Calculated properties

Q: What does r²SCAN give for EuO12P4Tl2 (I-4)?
A: The energy above the hull (EAH) is 3 meV atom⁻¹, the cohesive energy is 5.18 eV atom⁻¹, the crystallographic density Dx is 4.95 g/cm3 and the SOC-corrected formation energy is -2.315 eV atom⁻¹.

Q: What does r²SCAN+rVV10 shifted to the HSE06 gap give for Cl6Fr2KLa (Fm-3m)?
A: The threshold energy for direct absorption of 10 per micrometer is 6.42 eV, the direct optical absorption coefficient α at λ = 589 nm is 0.00 per μm and the ideal solar cell efficiency η (thickness L = 0.5 μm, direct absorption) is 0.0 %.

Task: estimate the r²SCAN+U+rVV10 result for I8In2Mn3 (C2/m).
Answer: cell volume per atom 38.0 A^3/atom

Q: What does r²SCAN+rVV10 give for AcCsS4Sn (P2_1/m)?
A: The principal EFG component Vzz at the Sn site is -5.77 ×10²¹ V/m² and the Sn-site field-gradient asymmetry parameter is 0.09.

Task: estimate the r²SCAN result for Ga2PtSc4Zn (R-3m).
Answer: absorption cross section per particle volume (C_abs/V) for a small sphere immersed in water, 400 to 700 nm 16 μm²/μm³ and absorption cross section per particle volume (C_abs/V) for a small sphere immersed in water, 700 to 1350 nm 6.6 μm²/μm³

Q: What does r²SCAN give for Cd4O14Te4 (P-1)?
A: The Bader volume averaged over Cd sites is 14.3 Å3, the Bader volume averaged over Te sites is 13.3 Å3 and the Bader volume averaged over O sites is 13.4 Å3.

Task: estimate the r²SCAN+rVV10 result for GeVSe3 (P-1).
Answer: Bader volume averaged over Ge sites 16.1 Å3, Bader volume averaged over V sites 11.0 Å3 and Bader volume averaged over Se sites 28.7 Å3

Task: estimate the r²SCAN+rVV10 result for As2Ba2Ca2O (I4/mmm).
Answer: electron band mass 0.26 m_0

Q: What does r²SCAN give for Ge2LiO6Sc (P2_1/c)?
A: The energy above the hull (EAH) is 1 meV atom⁻¹, the cohesive energy is 5.48 eV atom⁻¹ and the crystallographic density Dx is 4.14 g/cm3.

Q: What does r²SCAN give for Al18Mg3Ti2 (Fd-3m)?
A: The dNN(Ti–Al) is 2.60 Å, the Al–Al nearest-neighbor distance is 2.73 Å, the dNN(Mg–Al) is 3.13 Å and the Mg–Mg nearest-neighbor distance is 3.17 Å.

Q: What does r²SCAN give for Cd3F12Rb2Zn (R-3m)?
A: The net magnetization is 0.072 T and the spin polarization at the Fermi level is -95 %.

Q: What does r²SCAN give for K2NiF4-type Ba2O4Ru (remark: metallic, and in good metals electrons carry most of the heat)?
A: The B/G ratio is 2.08, the longitudinal speed of sound is 5.38 km/s, the vt is 2.91 km/s, the mean acoustic wave velocity is 3.25 km/s, the Debye temperature is 389 K and the κ_min is 1.0 W m⁻¹ K⁻¹.

Task: estimate the r²SCAN+rVV10 result for AsFrHg (P6_3/mmc).
Answer: Bader volume averaged over Fr sites 42.8 Å3, Bader volume averaged over Hg sites 30.6 Å3 and Bader volume averaged over As sites 32.7 Å3

Q: What does r²SCAN shifted to the HSE06 gap give for LiNaO3Pb (C2/m)?
A: The long-wavelength limit of the optical refractive index n∞ is 2.00, the electronic part of the relative permittivity (εel) is 4.00, the index of refraction n for 589 nm light is 2.08, the optical birefringence (λ → ∞) is 0.073, the birefringence value (Δn) at λ = 589 nm is 0.080 and the Vd is 15.

Task: estimate the r²SCAN result for Al9Cu4La11 (Cmmm).
Answer: Bader volume averaged over La sites 24.7 Å3, Bader volume averaged over Cu sites 21.5 Å3 and Bader volume averaged over Al sites 27.9 Å3

Task: estimate the r²SCAN result for FeZn (Pmma).
Answer: Re εr at 633 nm wavelength 3.2 and imaginary relative permittivity (2nk) at 633 nm 26